Q: What does r2SCAN+rVV10 give for Na4P2S6 in C2/m?
A: The shear modulus μ is 15 GPa and the Young's modulus is 38 GPa.

Task: estimate the r2SCAN meta-GGA result for the (10-12) surface plane of Sc2GeSe in P6_3/mmc.
Answer: E_vac − E_F 3.11 eV

Q: What does an optimally tuned hybrid give for MgC2 in P42/mnm?
A: The calculated band gap is 4.80 eV.

Q: What does r2SCAN+rVV10 give for CsW2ReTe3 in P21/m?
A: The magnetic moment per atom is 0.00 Bohr magnetons per atom.

Q: What does HSE06 hybrid DFT give for BaLu2Se4 in Pnma?
A: The calculated minimum direct band gap is 2.14 eV and the calculated band gap with SOC is 2.02 eV.

Q: What does r2SCAN meta-GGA give for Li2Ni2B in Pbam?
A: The theoretical density is 4.32 g/cc, the cohesive energy (E_coh) is 3.94 eV per atom and the DOS at the Fermi level is 0.216 per eV per atom.

Task: estimate the r2SCAN+rVV10 result for the (100) surface plane of K2AgBi in Cmcm.
Answer: ionisation energy 2.24 eV

Task: estimate the r2SCAN meta-GGA result for the (30-31) surface of Pt3AgSn4 in P63/mmc.
Answer: surface energy 1.07 J/m2

Q: What does TASK give for Ra3Ge2Si2Se in I4cm?
A: The calculated band gap is 1.70 eV.

Task: estimate the r2SCAN meta-GGA result for HfV7S14 in P-3.
Answer: theoretical density 4.00 g/cc and cohesive energy (E_coh) 4.85 eV per atom

Q: What does DFT (PBEsol) give for the (110) surface plane of Ba3AgN in Pm-3m?
A: The E_vac − E_F is 2.25 eV.

Q: What does r2SCAN+rVV10 give for Ba9Bi2Te6 in Cmcm?
A: The E_form is -1.79 eV per atom.

Task: estimate the HSE06+D3 result for TlDySe2 in R-3m (remark: 4f levels left out).
Answer: calculated minimum direct band gap 2.50 eV and calculated band gap with SOC 1.50 eV

Task: estimate the r2SCAN+rVV10 result for Sn2SbTe in R3m.
Answer: shear modulus μ 22.1 GPa and Young's modulus 54.6 GPa

Q: What does r2SCAN meta-GGA give for the (100) surface plane of Na6WN4 in P4_2/nmc?
A: The surface energy is 0.81 J/m2.

Task: estimate the r2SCAN meta-GGA result for the (102) surface plane of AgZn2InS4 in I-42m.
Answer: surface energy 0.49 J/m2